First-principles data

orthorhombic Ca3Zn in Cmcm, orthorhombic, point defect Zn_i⁰, 24-atom simulation cell
functional: DFT-HSE06
N(E) within ~0.4 eV of EF: 0.763 states/eV per atom

Cu3Au-type TaIr3
functional: DFT-PBEsol
N(E) within ~0.4 eV of EF: 0.409 states/eV per atom

MgScNiCu in F-43m, neutral Mg-on-Cu antisite, 32-atom cell
functional: MGGAC
N(E) within ~0.4 eV of EF: 0.632 states/eV per atom

monoclinic Ga4N2PAs in Pm, monoclinic, point defect Zn_Ga (site 1 of 4), 1 out of 16
functional: r²SCAN+SOC
N(E) within ~0.4 eV of EF: 0.118 states/eV per atom

tetragonal HfNb2Al2 in P4/mbm, tetragonal, point defect Si_Al, 1 out of 12
functional: r²SCAN+rVV10
N(E) within ~0.4 eV of EF: 0.569 states/eV per atom

orthorhombic La2Pt3As in Fmmm, orthorhombic, point defect Zn_As, 1 out of 6
functional: vdW-DF2
N(E) within ~0.4 eV of EF: 0.532 states/eV per atom

Au5Ag2In6Sb2 in P1
functional: DFT-HSE06
N(E) within ~0.4 eV of EF: 0.265 states/eV per atom

BaSrAu4Al2Sn2 in Imma
functional: vdW-DF
remark: doubtful
N(E) within ~0.4 eV of EF: 0.433 states/eV per atom

ZrGa2 in Cmmm, Hf substituting for Zr, 12.5% Hf
functional: DFT-PBEsol
remark: doubtful: the k-mesh, or the interpolation on it, may be too coarse
N(E) within ~0.4 eV of EF: 0.348 states/eV per atom

tetragonal Ti2MoSi2 in P4/mbm, tetragonal, point defect W_Mo, 1 out of 6
functional: DFT-r2SCAN
N(E) within ~0.4 eV of EF: 0.448 states/eV per atom

Hf2CoNi in P4/mmm
functional: BEEF-vdW
N(E) within ~0.4 eV of EF: 0.985 states/eV per atom

4H(a)-tantalum diselenide, point defect S_Se (site 1 of 4), 1 out of 24
functional: rVV10
N(E) within ~0.4 eV of EF: 0.690 states/eV per atom